1. Y adatom on free-standing graphene with a tetravacancy (one C and its three nearest neighbours removed), adsorbed state, relaxed: r2SCAN+rVV10 (remark: this method missed its lab check) distance of the atom from the monolayer mid-plane 1.17 Å
2. single Ag atom on defective monolayer h-BN (divacancy, free-standing), at the transition state for crossing the sheet: r2SCAN+rVV10 distance of the atom from the monolayer mid-plane 0.00 Å, QB(Ag) 0.21 e, Ag magnetic moment (Hirshfeld) 0.14 μ_B, spin moment of the whole cell (N↑ − N↓) 1 μ_B, minimum Ag–N distance 2.03 Å, minimum Ag–B distance 2.04 Å
3. single Ru atom on free-standing graphene with a single C vacancy (biaxial tension, 4%), at the transition state for crossing the sheet: r2SCAN+rVV10 distance of the atom from the monolayer mid-plane 0.00 Å, QB(Ru) 0.70 e, minimum Ru–C distance 1.80 Å, energy penalty for distorting the sheet 0.67 eV
4. one Ru atom on free-standing monolayer 1H-MoS2 with two neighbouring empty S columns, at the transition state for passing through: r2SCAN+rVV10 distance of the atom from the monolayer mid-plane 0.22 Å, QB(Ru) -0.34 e, Ru magnetic moment (Hirshfeld) 0.75 μ_B, spin moment of the whole cell (N↑ − N↓) 0 μ_B, minimum Ru–Mo distance 2.29 Å, energy penalty for distorting the sheet 2.62 eV
5. one Sc atom on suspended graphene containing a single C vacancy, adsorbed state, relaxed: r2SCAN+rVV10 (remark: this method missed its lab check) distance of the atom from the monolayer mid-plane 1.59 Å
6. Mn adatom on a free-standing 1H-WS2 monolayer with a V_S2 column vacancy (top and bottom S of the same column missing), adsorbed state, relaxed: r2SCAN+rVV10 (remark: this method missed its lab check) distance of the atom from the monolayer mid-plane 1.96 Å
7. one W atom on free-standing monolayer graphene with a V2 defect singly H-terminated at all 4 rim sites, at the transition state for crossing the sheet: r2SCAN+rVV10 distance of the atom from the monolayer mid-plane 1.93 Å, QB(W) 0.69 e, W magnetic moment (Hirshfeld) 1.85 μ_B, spin moment of the whole cell (N↑ − N↓) 2 μ_B, minimum W–H distance 1.78 Å, minimum W–C distance 1.97 Å
8. Ir single atom on pristine 1H-phase MoTe2 monolayer, free-standing, at its energetically most favourable site: r2SCAN+rVV10 distance of the atom from the monolayer mid-plane 0.00 Å, QB(Ir) -0.58 e, Ir magnetic moment (Hirshfeld) 0.06 μ_B, spin moment of the whole cell (N↑ − N↓) 1 μ_B, minimum Ir–Mo distance 2.48 Å, minimum Ir–Te distance 2.59 Å
9. single Au adatom on free-standing graphene with a divacancy whose reconstruction gives three five-membered and three seven-membered rings, adsorbed state, relaxed: r2SCAN+rVV10 (remark: this method missed its lab check) distance of the atom from the monolayer mid-plane 2.23 Å
10. one Kr atom on free-standing pristine hexagonal bilayer SiO2, at the transition state for passing through: r2SCAN+rVV10 guest–midplane distance 2.07 Å, Bader effective charge of Kr 0.01 e, nearest-neighbor distance from guest Kr to sheet O 2.77 Å, nearest-neighbor distance from guest Kr to sheet Si 3.11 Å, pore expansion (mean in-plane displacement of the nearest atoms away from the guest) 0.09 Å, maximum atomic displacement in the sheet 0.16 Å
11. Nb single atom on pristine 1H-phase MoS2 monolayer, free-standing, adsorbed state, relaxed: r2SCAN+rVV10 (remark: this method missed its lab check) distance of the atom from the monolayer mid-plane 2.93 Å
12. one Sb atom on free-standing monolayer 1T-HfS2 with two S vacancies, one in each face and as close as they can be, where it lands: r2SCAN+rVV10 (remark: this method missed its lab check) distance of the atom from the monolayer mid-plane 1.93 Å